baddeleyite-type hafnium dioxide, Mo replacing Hf, charge -2, spin 1, about C1 symmetry, nucleus: Hf with 7 O at 2.03 to 2.25 Å, 3.16 Å from the atom with the most spin | PBEsol on HSE06 geometries (remark: hardly checked against measurements for such a metal; this charge is never the stable one; the isotropic part lacks core polarization) | ¹⁷⁷Hf isotropic hyperfine parameter a_iso 15.3 MHz | dipolar ¹⁷⁷Hf hyperfine coupling constant T (A∥ = a_iso + 2T) 0.33 MHz